Crystal & System & Theory & Remark & Result \\
\hline
amorphous Si3N4 with 4.3 NH2 and 4.3 NH per nm² & reaction Ru(chd)(CO)3 → RuC9H8O3(NH2)* (in which the surface's Si-N bond parts, with what it took from the surface in brackets; Ru(chd)(CO)3 = tricarbonyl(1,3-cyclohexadiene)ruthenium) at a full inhibitor layer of butanal (bound by butanal → C4H8O*; 0.9 per nm²), 1.16 nm² cell & r2SCAN+rVV10 & one patch of a glass that a learned potential made; the slab has a lower form & q_Bader of the reacting Si atom at the transition state 3.12 e; q_Bader of the reacting N atom at the transition state -1.42 e; q_Bader of the reacting C atom at the transition state 1.06 e; q_Bader of the reacting O atom at the transition state -1.40 e \\
amorphous SiO2 with 4.1 OH per nm² & reaction O-[C8H11O2Si]* + MoO2Cl2 → O-MoOCl2(O[C8H11O2Si])* at a full inhibitor layer of trimethoxy(phenyl)silane (bound by SiPh(OMe)3 + H* → SiC8H11O2* + CH4O; 2.1 per nm²), less one molecule per cell,, 1.45 nm² cell & r2SCAN+rVV10 & one patch of a glass that a learned potential made; the reference layer relaxed to a lower form; the slab has a lower form & q_Bader of the reacting Si atom at the transition state 3.22 e; q_Bader of the reacting Mo atom at the transition state 2.55 e \\
otherwise H-terminated 4H-SiC(000-1) with bilayer steps & reaction C2H5* → H* + C2H4(g) (β-hydride elimination; the group's β H atom goes to the Si atom that bore the alkyl) at two neighbouring atoms of a step's edge (Si-C2H5 and Si-H), in-plane supercell area 2.62 nm² & r2SCAN+rVV10 & - & Bader charge of reacting Si (TS) 2.83 e; Bader charge of reacting H (TS) -0.43 e \\